Simulation summary

TiSi2, (001)-oriented slab, ca. 9 Å thick; PBEsol; density of states within about 0.2 eV of the Fermi level 0.768 states/eV per atom
Cu2TeSe (P-6m2), (11-20) surface, 6.1 Å film; PBEsol; density of states within about 0.2 eV of the Fermi level 0.608 states/eV per atom
Ag (0001) surface (R-3m, No. 166), film 21.0 angstroms in thickness; PBEsol; density of states within about 0.2 eV of the Fermi level 0.301 states/eV per atom
WGeSi (C2/m), (100) surface, 8.3 Å film; PBEsol; density of states within about 0.2 eV of the Fermi level 0.532 states/eV per atom
YPtCd (I4mm), (110) surface, 5.2 Å film; PBEsol; density of states within about 0.2 eV of the Fermi level 0.797 states/eV per atom
SnSiGe2 (P3m1, No. 156); PBEsol; density of states within about 0.2 eV of the Fermi level 0.088 states/eV per atom
WC-type MoN (P-6m2, No. 187); PBE+rVV10L; density of states within about 0.2 eV of the Fermi level 0.556 states/eV per atom; mean Fermi velocity 6.171 10⁵ m/s
SrZrTe6 (Amm2, No. 38); PBE+D3(BJ); density of states within about 0.2 eV of the Fermi level 0.385 states/eV per atom
LaSi (100) surface (Cmcm, No. 63), film 11.5 angstroms in thickness; r2SCAN; density of states within about 0.2 eV of the Fermi level 0.779 states/eV per atom
Pt2GeSi (100) surface (Pmn2_1, No. 31), film 7.3 angstroms in thickness; PBEsol; density of states within about 0.2 eV of the Fermi level 0.400 states/eV per atom
eta-Ta2N3 (001) surface (Pnma, No. 62), film 8.1 angstroms in thickness; PBEsol; density of states within about 0.2 eV of the Fermi level 0.218 states/eV per atom
CdSe (Fm-3m), (110) surface, 16.0 Å film; RPBE (remark: doubtful); density of states within about 0.2 eV of the Fermi level 0.125 states/eV per atom